Calculated properties

Within LDA, the yttrium selenide Y2Se3 (#164) (shear strain of +0.75% between the [1-100] and [0001] directions) (remark: doubtful) is found to have an average electron effective mass of 0.38 m0. Sb2S2Te (#139) was studied in r²SCAN, where its volumetric mass density equals 5.630 g cm⁻³, its avg. NN distance rNN equals 2.856 Å, its cell length a equals 4.504 Å, its unit-cell parameter c equals 12.66 Å and its average distance from the Sb site to its 4 nearest neighbors equals 2.662 Å. Ga4Al2As3Sb3 (#156) ((0001) biaxial strain, ε = -1.5%) was studied in r²SCAN (remark: doubtful: the gap is so narrow that the bands may be crossed or inverted), where its calculated lowest direct bandgap equals 0.061 eV. the zirconium silicide ZrSi2 (#181) was studied in WC (remark: doubtful: it includes the strain energy of another functional's geometry), where its ΔEf equals -0.60 eV per atom. In experiments on ZrSi2 (orthorhombic, Cmcm), the formation enthalpy is -159.5 kJ/mol.